First-principles data

formula  space group  system  method  remark  result
Si₂N₂O  Cmc2₁, orthorhombic  Al on the Si site  hybrid DFT (HSE06)  -  ε(+/0) − E_v 0.05 eV; donor ionization energy (+/0) 6.55 eV; acceptor ionization energy (0/-) 0.78 eV; E_c − ε(0/-) 5.83 eV
4H-SiC  P63mc  Be on Si's site next to vanadium (V, which isn't a vacancy) on Si's site  DFT (r2SCAN)  at or just beyond a band edge in HSE06  ε(2-/3-) − E_v 2.97 eV
rock-salt BaTe  Fm-3m  F on Te's site  DD-RSH-CAM  -  ε(+/0) − E_v 2.72 eV; donor ionization energy (+/0) 0.04 eV
BaB₂Se₄  Cccm, orthorhombic  B vacancy  r2SCAN+rVV10 with HSE06 band edges  -  ε(2+/+) − E_v 0.17 eV; E_c − ε(2+/+) 2.37 eV; ε(+/0) − E_v 0.79 eV; donor ionization energy (+/0) 1.75 eV; acceptor ionization energy (0/-) 1.07 eV; E_c − ε(0/-) 1.47 eV
Lu₃B₅O₁₂  Pmna, orthorhombic  O vacancy, 4h position, fractional coordinates 0, 0.24, 0.07  r2SCAN with HSE06 band edges  further charges may be stable  ε(2+/0) − E_v 4.21 eV; E_c − ε(2+/0) 2.96 eV
ordered Sr₀.₂₅Ca₀.₇₅O  Pm-3m, cubic  Sr vacancy  hybrid DFT (HSE06)  further charges may be stable  ε(2+/0) − E_v 0.43 eV; E_c − ε(2+/0) 4.60 eV; acceptor ionization energy (0/-) 0.83 eV; E_c − ε(0/-) 4.20 eV; ε(-/2-) − E_v 1.07 eV; E_c − ε(-/2-) 3.96 eV
monoclinic Ga₂O₃  -  complex of In on the Ga site and Ca on the Ga site  hybrid DFT (HSE06)  -  ε(+/0) − E_v 0.47 eV; donor ionization energy (+/0) 3.72 eV; acceptor ionization energy (0/-) 0.78 eV; E_c − ε(0/-) 3.41 eV
LiNbO3-type ZnTiO₃  R3c, rhombohedral  Co on the Zn site  r2SCAN with HSE06 band edges  further charges may be stable  acceptor ionization energy (0/-) 3.51 eV; E_c − ε(0/-) 1.06 eV
ZnGaAlO₄  Imma, orthorhombic  Eu on the Zn site  r2SCAN with HSE06 band edges  -  ε(+/0) − E_v 3.65 eV; donor ionization energy (+/0) 1.45 eV
monoclinic ZrO₂  P2₁/c, monoclinic  Na on the Zr site  r2SCAN with HSE06 band edges  -  ε(-/3-) − E_v 1.50 eV; E_c − ε(-/3-) 3.71 eV
Y₅ScN₆  C2/m, monoclinic  H interstitial defect  r2SCAN with HSE06 band edges  -  ε(+/0) − E_v 1.07 eV; donor ionization energy (+/0) 0.00 eV
Li₂Mg₂(SO₄)₃  Pbcn, orthorhombic  Cu on the Mg site  r2SCAN with HSE06 band edges  -  ε(+/0) − E_v 0.93 eV; donor ionization energy (+/0) 6.84 eV; acceptor ionization energy (0/-) 3.89 eV; E_c − ε(0/-) 3.88 eV; ε(2-/3-) − E_v 6.52 eV; E_c − ε(2-/3-) 1.25 eV